crystal; symmetry; system; theory; total energy per atom referenced to zero strain [meV/atom]; average in-plane stress (tensile positive) [GPa]
Bi2TeO6; Cmce, #64; (100) in-plane biaxial strain of -3%, no out-of-plane cell relaxation; MACE-MPA-0+D3(BJ) (machine-learned potential); 23.98; -10.02
Hg2Cd6S7Se; P3m1; +2% biaxial strain in the (11-20) plane, other dimensions held; DFT (PBEsol); 7.874; 2.418